Calculated properties

Formula, System, Method, Remark, log10 of the per-collision reaction probability at 100 °C in the high-pressure limit, log10 of the per-collision reaction probability at 200 °C in the high-pressure limit, log10 of the per-collision reaction probability at 300 °C in the high-pressure limit, log10 of the per-collision reaction probability at 400 °C in the high-pressure limit
metathesis reaction ReCl5 + Zn(C2H5)2 → Re(C2H5)Cl4 + Zn(C2H5)Cl in the gas phase, -, transition-state theory with Eckart tunneling on ωB97M-V//ωB97X-D3(BJ) (ωB97X-V for some structures), "not checked against measurements; overstated, as the saddle lies below the reactants; strong spin-orbit coupling is left out", -3.6, -4.2, -4.5, -4.7
gas-phase proton-transfer reaction WO(CH3O)Cl3 + CH3OH → WO(CH3O)2Cl2 + HCl, -, transition-state theory with Eckart tunneling on ωB97M-V//ωB97X-D3(BJ), "this method missed its lab check on rates; overstated, as the saddle lies below the reactants", -4.2, -4.5, -4.6, -4.7
gas-phase reaction MoH2Cp2 + Si(CH3)(OSiH3)3 → MoH2(CH3)Cp + Si(OSiH3)3(cyclo[CHCHCHCHCH]), second reactant: a molecular model of a methyl; surface modeled: a low-k organosilicate, transition-state theory with Eckart tunneling on ωB97M-V//ωB97X-D3(BJ), not checked against measurements, -53.5, -43.7, -37.3, -32.8
metathesis reaction MoOCl4 + GeH4 → MoH(O)Cl3 + GeH3Cl in the gas phase, -, transition-state theory with Eckart tunneling on ωB97M-V//ωB97X-D3(BJ), not checked against measurements, -16.1, -13.5, -11.8, -10.6